crystal  symmetry  system  theory  remark  result
InAlGaAs2Sb  #1  -  PET-OMAD-S (machine-learned potential)  -  B_0 55 GPa
(100) Zr3Cr2N5 surface  #12  4.4 Å thick layer  DFT (r2SCAN)  doubtful: the cell isn't fully relaxed  magnetic moment 0.81 μB per atom
(100) Pt7Ag5 surface  #10  5.9 Å thick layer  BLYP  -  density of states within about 0.2 eV of the Fermi energy 1.101 states/eV per atom
Ba2CuSi3  Fmmm  -  DFT (PBEsol)  -  mean atomic volume 24.3 Å3/atom
MoIr3  #194  -  BEEF-vdW  -  density of states within about 0.4 eV of the Fermi energy 0.690 states/eV per atom
La3AuZn2  #123  -  DFT-LDA  doubtful: it includes the strain energy of another functional's geometry  ΔH_f -0.40 eV per atom
(100) HoCuAs2 surface  #129  3.9 Å thick layer  MACE-MPA-0 (machine-learned potential)  -  surface energy γ 0.86 J m⁻²
ordered In0.25Ga0.25Al0.5P  #25  neutral indium-on-gallium antisite, simulation box of 64 atoms  DD-r2SCANH  -  computed largest E_g near the Fermi energy 2.408 eV; computed ε(lowest unoccupied) − ε(highest occupied) 2.408 eV
(010) ordered Mg0.25Cd0.75S0.5Te0.5 surface  #8  6.5 Å thick layer  DFT (r2SCAN)  -  conduction band minimum below the vacuum level 3.58 eV
CoPt3Ni2Al6  #12  substitutional germanium on the aluminum site (next to 2 Co, 2 Ni and 4 Pt), 1 of 12 replaced  hybrid DFT (HSE06)  not the ground state; doubtful: it includes the strain energy of another functional's geometry  substitution energy 1.75 eV
Ba2GeSe4  #11  substitutional lead on the germanium site, 1 of 4 replaced  hybrid DFT (HSE06)  -  computed largest E_g near the Fermi energy 1.802 eV; computed ε(lowest unoccupied) − ε(highest occupied) 1.802 eV
(010) BiInSe3 surface  #62  8.2 Å thick layer  DFT (r2SCAN)  -  surface energy γ 0.30 J m⁻²
CoNi5  #10  -  DFT (PBEsol)  -  mean atomic volume 10.4 Å3/atom
Zr3Mo3N4  #155  -  optB88-vdW  -  density of states within about 0.4 eV of the Fermi energy 0.517 states/eV per atom
Ti2Al  P63/mmc  (10-10) surface, 15.6 Å film  hybrid DFT (HSE06)  -  computed bandgap energy 0.00 eV
MgTi4N5  #71  neutral nitrogen interstitial, supercell size: 50 atoms, reference: pure elements  BEEF-vdW  doubtful: it includes the strain energy of another functional's geometry  defect formation energy 4.42 eV
(110) inverse Heusler Fe2CoSi surface  #216  7.8 Å thick layer  optB88-vdW  -  largest atomic spin magnetic moment 2.634 Bohr magnetons
HfZr3NbN5  #8  substitutional carbon on the nitrogen site (site 5 of 5), 1 of 15 replaced  DFT (PBEsol)  doubtful  substitution energy 1.35 eV
thortveitite-type Sc2Si2O7  -  substitutional bromine on the oxygen site (site 3 of 3), 1 of 21 replaced  AM05  -  total magnetization of the cell 1 Bohr magnetons; largest atomic spin magnetic moment 0.318 Bohr magnetons
ScPd7As2  I4/mmm  neutral As vacancy, 30-atom cell, from the pure elements  DFT (r2SCAN)  -  defect formation energy 1.76 eV
NaSbS2  -  (001)-cut slab, t ≈ 11 Å, outermost Na atoms replaced with Ag  DFT (PBEsol)  -  conduction band minimum below the vacuum level 4.79 eV
Ru4Cu3O12  Im-3  N substituting for O, 1 in 24  DFT (r2SCAN)  -  density of states within about 0.4 eV of the Fermi energy 0.609 states/eV per atom
CaTlTeI  -  substitutional bromine on the iodine site in a sheet, 1 of 9 replaced  r2SCAN+D3(BJ)  doubtful  IP 6.24 eV
L12 TiCo3  -  -  PBEsol+SOC  -  density of states within about 0.4 eV of the Fermi energy 1.221 states/eV per atom; largest atomic spin magnetic moment 1.040 Bohr magnetons; max. abs. orbital moment on a single atom 0.057 Bohr magnetons
SrB4O7  #31  substitutional hydrogen on the oxygen site (site 3 of 4), 1 of 28 replaced  DFT (PBEsol)  doubtful: the cell isn't fully relaxed  substitution energy 7.14 eV
MgZrPt2  Cmcm  -  hybrid DFT (HSE06)  -  computed bandgap energy 0.00 eV
RuIrO4  #109  -  HISS  -  density of states within about 0.4 eV of the Fermi energy 0.304 states/eV per atom
Cs2ZnF5  #123  neutral cesium monovacancy, supercell size: 32 atoms, reference: pure elements  PET-OMAD-S (machine-learned potential)  -  defect formation energy 6.29 eV
MgZnIn  -  (11-20)-cut slab, t ≈ 9 Å, outermost In atoms replaced with Tl  HSE12+SOC  -  density of states within about 0.2 eV of the Fermi energy 0.289 states/eV per atom
La3Pd3Ge  -  (010)-cut slab, thickness t ≈ 9 Å (ordered-cell indices), Y substitution at the outermost La sites  DFT (PBEsol)  -  computed bandgap energy 0.00 eV
(100) Mg2Rh2Al surface  #127  12.6 Å thick layer  rMS-RPBEl  -  density of states within about 0.2 eV of the Fermi energy 0.406 states/eV per atom
BaPtPdAl2  Cmme  (110) surface, 4.5 Å film  MACE-MPA-0 (machine-learned potential)  -  surface energy γ 0.70 J m⁻²